{"formula": "Ge_i in amorphous ZrB2", "case": "relaxed from the largest voids, site-averaged", "xc": "r2SCAN", "remark": "a learned potential made the glass", "atoms-in-molecules (AIM) charge on Ge at the saddle of the easiest diffusion jump [e]": -0.56, "volume of the Bader basin of Ge at the easiest hop's saddle [Å3]": 18.1, "μ(Ge) at the saddle point, lowest-barrier hop [μ_B]": 0, "nearest-neighbour distance of Ge at the saddle point of the lowest-barrier hop [angstrom]": 2.07}
{"formula": "As_S-doped HfS2 (P-3m1) at 1.04% site fraction, 3.1×10²⁰ As/cm³", "case": "neutral dopants periodically arranged in the layered bulk, cell fixed to the undoped r2SCAN+rVV10 one, spin-orbit interaction omitted", "xc": "r²SCAN on r²SCAN+rVV10 geometries", "remark": "not checked against measurements; the valence band edge is ill-defined", "calculated mean energy of the second-lowest minority-spin in-gap impurity band relative to the VBM [eV]": 0.64, "calculated bottom of the second-lowest minority-spin impurity band in the gap above the valence band edge [eV]": 0.61, "calculated E_top − E_VBM of the second-lowest minority-spin impurity band in the gap [eV]": 0.67, "band filling of the second-lowest minority-channel impurity band inside the gap [%]": 0.0, "fraction on As of the second-lowest minority-spin impurity band in the band gap [%]": 33, "projection of the second-lowest minority-spin in-gap impurity band onto the atoms adjacent to As [%]": 21}
{"formula": "formation of surface-bound ethylcyclopentadienyl and SiH3 from adsorbed cyclo[C(CH2CH3)(SiH3)CHCHCHCH] on the mixed Co–Si termination of CoSi2(110)", "xc": "rev-vdW-DF2", "remark": "a lower path, on which other bonds change too, may exist; it probably has a faster way to split", "C-Si separation at the saddle point for the dissociating bond [angstrom]": 2.93, "modulus of the imaginary harmonic frequency of the transition structure on a rigid slab [cm⁻¹]": 379, "q_ads(TS), net Bader charge [e]": -2.19, "E_ZPE(TS) − E_ZPE(IS) [eV]": -0.12}
{"formula": "amorphous Ta2O5 with 4.7 OH/nm²", "case": "band of the bend of OH bonded to Ta (the 3rd highest in wavenumber of 3 such; one mode per cell), lateral cell size 1.3 nm²", "xc": "PBEsol", "remark": "not checked against measurements; one small patch, and a learned potential made the glass; less sure, as it couples to atoms that were held", "infrared band strength per cell for out-of-plane polarisation [km/mol]": 93}
{"formula": "rhombohedral LaAlO3", "sg": "R-3c", "case": "interstitial Au", "xc": "G0W0@r²SCAN + r²SCAN relaxation energies", "remark": "a lower state may be missing; spin-orbit coupling matters here, and is left out; less sure for a partly filled d or f shell; r2SCAN misplaces the host's 4f levels; a charge may not be stable; the host's gap may be too narrow; not converged with the cell's size; not checked against measurements", "(2+/+) charge transition level above the VBM [eV]": 2.14}
{"formula": "TiN(111), with a full layer of O in the places of the next N, and H on one O in three", "case": "reaction O-H* + InMe3 → O-InMe2* + CH4 (first ligand exchange), 0.93 nm² cell", "xc": "rev-vdW-DF2//r²SCAN+rVV10", "remark": "not checked against measurements", "binding energy before reaction (negative if bound) [eV]": -1.03, "E(separated products) − E(separated reactants) [eV]": -1.84, "reaction energy excluding product desorption (separated reactants to adsorbed products) [eV]": -2.03, "energy needed to release the adsorbed product into the gas phase [eV]": 0.19}
{"formula": "Si-Si scission by F⁻(aq) (Si model cluster: SiH2(SiH3)-SiH3)", "case": "no further explicit solvent waters, etchant at 1 M, associative pathway", "xc": "r²SCAN-D4/SMD//B3LYP-D4", "remark": "this method missed its lab check; rough, as its top isn't a saddle; with so few waters the barrier may be far off", "overall free-energy barrier ΔG‡ (25 °C, largest climb from the reactants or any earlier minimum) [kJ mol⁻¹]": 60.1, "log10 of the Eyring rate constant per bond (s⁻¹) at 25 °C and 1 M etchant": 2.3}
{"formula": "interstitial O atom in the vicinity of the a-HfO2/a-In2O3 interface", "case": "in amorphous In2O3, 1.0 Å from interface 1, coordinated by 1 Hf and 2 In in charge state +2 and by 2 Hf and 2 In in charge state -2", "xc": "HSE06", "remark": "one site in one model; a metastable level; the glass itself may hold the carrier; the defect moves or rebonds away from this site; not converged with the cell's size; this method missed its lab check", "thermodynamic charge-state transition energy (+2/+1) measured from the valence band top of amorphous In2O3 [eV]": 1.76, "depth of the (+2/+1) defect level below the conduction band edge of amorphous In2O3 [eV]": 0.27, "thermodynamic charge-state transition energy (+2/+1) measured from the valence band top of amorphous HfO2 [eV]": 2.04, "depth of the (+2/+1) defect level below the conduction band edge of amorphous HfO2 [eV]": 3.51, "thermodynamic charge-state transition energy (+1/0) measured from the valence band top of amorphous In2O3 [eV]": 0.70, "depth of the (+1/0) defect level below the conduction band edge of amorphous In2O3 [eV]": 1.34}
{"formula": "all-amorphous Al2O3-on-SiO2 stack", "case": "interstitial O (charge 0; 0.4 Å into the amorphous SiO2 from the interface; nearest its centre are O at 0.0 Å, Si at 1.6 Å and Al at 1.7 Å) in a stack", "xc": "PBEsol on HSE06 geometries", "remark": "atoms' shifts narrowly missed their lab check; one small model of the interface; includes a wider rearrangement of the stack; atoms move off their sites; a lower structure may be missing", "defect-induced O 1s BE shift in the initial-state approximation (one atom, 3.2 Å from the defect center) [eV]": 0.07, "defect-induced O 1s BE shift in the initial-state approximation (one atom, 3.3 Å from the defect center) [eV]": -0.23, "defect-induced Si 2p BE shift in the initial-state approximation (one atom, 3.5 Å from the defect center) [eV]": -0.15, "defect-induced O 1s BE shift in the initial-state approximation (one atom, 3.5 Å from the defect center) [eV]": 3.35}
{"formula": "gas-phase insertion TS for NiCl2 + SiHCl → Ni(SiHCl2)Cl", "case": "singlet PES", "xc": "ωB97X-D3(BJ)", "remark": "spin-contaminated", "r_Ni–Cl (breaking bond) [angstrom]": 2.36, "MBO of the breaking Ni–Cl bond": 0.36, "distance between the Ni and Si atoms of the bond being made [angstrom]": 2.36, "Ni–Si Mayer bond order (forming bond)": 0.49, "distance between the Si and Cl atoms of the bond being made [angstrom]": 2.09, "Si–Cl Mayer bond order (forming bond)": 1.01}
{"formula": "sulfur diffusion from below toward the Ta(110) surface", "case": "sulfur at 1.6 atoms per nm², moving from its lowest energy minimum at depths of 2.15 to 4.3 Å to its lowest at depths up to 2.15 Å", "xc": "rev-vdW-DF2", "remark": "not checked against measurements; the saddle leads to a state with a displaced host atom", "overall ΔE‡ (no ZPE correction) [eV]": 1.65, "zero-point energy correction to the barrier [eV]": -0.02, "frequency prefactor evaluated at 300 °C [s⁻¹]": 7.4e+12}
{"formula": "diamond cubic Si", "sg": "Fd-3m", "case": "interstitial Cl, charge 0, spin 1/2, about C2 symmetry, nucleus: Si with 4 Si at 2.33 to 2.36 Å, 5.51 Å from the atom with the most spin, mean of 4 alike", "xc": "HSE06", "remark": "the cell is far too small for this state; sensitive to the k-mesh", "spin density integrated over the atom's Voronoi cell [electrons]": 0.006, "s-orbital spin population in the atom's PAW sphere [electrons]": 0.002}
{"formula": "zinc blende Al0.75Sc0.25N with C on 4.17% of the anion sites and O on 4.17% of the anion sites", "case": "stress-free, one quasi-random Al36Sc12C2N44O2 cell", "xc": "r2SCAN", "remark": "the same calculation in HSE06 missed its lab check", "calculated band gap (counting any defect levels) [eV]": 2.47}
{"formula": "gaseous Mg(iPr-amd)2", "case": "name: bis(N,N'-diisopropylacetamidinato)magnesium", "xc": "binary-encounter-Bethe (BEB) theory on G0W0 levels//ωB97X-D3(BJ)", "remark": "not checked against measurements", "electron-impact TICS at 8 eV [Å²]": 0.267, "electron-impact TICS at 10 eV [Å²]": 1.21, "electron-impact TICS at 12 eV [Å²]": 3.07, "electron-impact TICS at 15 eV [Å²]": 9.04, "electron-impact TICS at 20 eV [Å²]": 22.2, "electron-impact TICS at 30 eV [Å²]": 40.8}
{"formula": "Ca on Ga's site with added H near the interface of Si3N4 on the polar faces of GaN", "case": "3.0 Å from the Si3N4/Ga-face GaN(0001) interface (interface 1), on the GaN side", "xc": "HISS", "remark": "one site in one model; its depth differs with its charge; not checked against measurements", "ΔE(passivation) with H2 molecules as the source or sink of atoms, for εF at midgap in GaN (negative values exothermic) [eV]": -1.51}
{"formula": "a Si vacancy with added H near the interface of HfO2/SiO2 on Si0.75Ge0.25(001) strained to Si", "case": "3.1 Å into the Si0.75Ge0.25 from interface 1, the upper (001) face of Si0.75Ge0.25 against SiO2", "xc": "r2SCAN", "remark": "one site in one model; the defect moves or rebonds away from this site; not checked against measurements", "energy released on binding a free H atom, with the defect in charge state -2 both before and after [eV]": 2.59, "binding energy with respect to free atomic hydrogen for a mid-gap Fermi level in Si0.75Ge0.25 (positive means favourable) [eV]": 3.04, "H removal energy referenced to the free atom at EF = Ev + Eg of Si0.75Ge0.25 (positive if bound) [eV]": 2.75}
{"formula": "α-quartz SiO2(10-10) with 7.6 vicinal silanols per nm²", "case": "etch step (*O)SiF3 + HF(g) + H2O(g) → *OH + H2O(g) + SiF4(g) (HF breaking the last Si-O back bond, with H2O as the proton's relay; once the site has reacted with 2 HF), 1.31 nm² cell", "xc": "r²SCAN+rVV10", "change in zero-point energy on co-adsorption of the two molecules before they react [eV]": 0.16, "zero-point vibrational energy (ZPVE) correction to the reaction energy, with reactants and products at infinite separation [eV]": 0.08}
{"formula": "added nitrogen atom in amorphous Ru70Ta30", "case": "no ZPVE, mean of per-cell values", "xc": "RPBE on rescaled r²SCAN geometries", "remark": "not checked against measurements; the glass itself settled at a site, which makes this unsure; a most stable site has a host atom moved to another place, and a lower one may have been missed; for H in metallic glasses such barriers are mostly above the measured ones; a learned potential made the glass", "diffusion barrier [eV]": 1.57}
{"formula": "bcc Mo Σ9 (221)[1-10] symmetrical tilt grain boundary containing Mn", "case": "substitutional (Mo replaced), solute loading 3.36 atoms per nm²", "xc": "PBEsol", "remark": "the functionals differ on the solute's moment", "m_Mn, magnetic moment of the Mn solute [μ_B]": 0.00}
{"formula": "bilayer of WSSe (Se-W-S from the bottom) over WSSe (S-W-Se from the bottom) along the sliding path from AbA BcB to AbA CaC", "case": "strain: -4% biaxial, stacking order: bottom → top, anions: uppercase", "xc": "optB86b-vdW", "remark": "not checked against measurements", "lattice parameter fixed to that of the isolated monolayer at the same strain [angstrom]": 3.102, "Δ(V_vac,top − V_vac,bottom) [mV]": 41.3, "switchable 2D polarization (half the absolute change in out-of-plane dipole moment per unit area) [pC/m]": 0.183, "monolayer (1L) 2D stiffness C11 [N/m]": 188.8, "monolayer (1L) 2D stiffness C12 [N/m]": 34.9}
{"formula": "CCHCH2CHCCHCHCO* dissociation into CHCHCCHCH2CHC* and CO* on Pt(111)", "xc": "harmonic transition-state theory on optB88-vdW//rev-vdW-DF2", "remark": "the same calculation in rev-vdW-DF2 missed its lab check on barriers", "decadic logarithm of the forward rate coefficient in s⁻¹ at 200 °C": 6.8, "decadic logarithm of the forward rate coefficient in s⁻¹ at 300 °C": 8.0, "decadic logarithm of the forward rate coefficient in s⁻¹ at 400 °C": 9.0, "log10 of the reverse rate constant in s⁻¹ at 300 °C, per site at unit coverages": 2.2}
{"formula": "CuAu-type As2GaIn", "case": "sulfur-hydrogen pair (S_{As}–H_{i}), alloy with ordered site occupancies, energetically preferred defect structure taken separately for each charge", "xc": "HSE06", "remark": "the pair may not be bound; not checked against measurements", "CTL (+2/0) referenced to the valence band edge, cell volume changed hydrostatically by -1.5% [eV]": 0.258, "CTL (+2/0) referenced to the valence band edge, cell volume changed hydrostatically by +1.5% [eV]": 0.320, "Fermi level above EV at which the stable charge state changes between +2 and 0, with -2% biaxial strain in the (001) plane [eV]": 0.178, "Fermi level above EV at which the stable charge state changes between +2 and 0, with +2% biaxial strain in the (001) plane [eV]": 0.365, "(+2/0) charge transition level above the VBM at -1% strain under uniaxial stress along [100] of the tetragonal cell, most favorable defect orientation [eV]": 0.226, "(+2/0) charge transition level above the VBM at +1% strain under uniaxial stress along [100] of the tetragonal cell, most favorable defect orientation [eV]": 0.283}
{"formula": "hexagonal La2O3", "sg": "P-3m1", "case": "Al on La's site next to interstitial H, charge -1, Cs symmetry, local vibrational mode: the 4th highest of 7, mainly a stretch of O-Al", "xc": "r2SCAN", "squared amplitude of the normalised mass-weighted eigenvector on one O atom at a distance of 1.78 Å from the defect Al": 0.40, "fraction of the mode's kinetic energy localized on the defect's Al atom": 0.38, "fraction of the mode's kinetic energy localized on the defect's H atom": 0.07, "kinetic energy distribution (KED) fraction for the more strongly contributing of 2 O atoms located 1.79 Å from the defect Al": 0.05, "fractional contribution to the mode's kinetic energy from the smaller contributor of 2 oxygen atoms 1.79 Å from the defect's aluminum": 0.03, "vibration angle of the defect's Al atom with respect to the c-axis [deg]": 88}
{"formula": "amorphous GeS2", "case": "reaction S-S + CH3OH → S-OCH3 + H-S of one molecule with one S-S bond, at one 2.05 Å bond picked as typical, with the attacked S bonded to 1 S and 1 Ge, and the leaving S to 1 S and 1 Ge at an angle of 93° to the bond", "xc": "r²SCAN+rVV10", "remark": "a learned potential made the glass", "ΔZPE of the pre-reaction complex (vs. free molecule + bare glass) [eV]": 0.06, "ZPE(products) − ZPE(free reactant molecule) − ZPE(empty glass) [eV]": -0.03}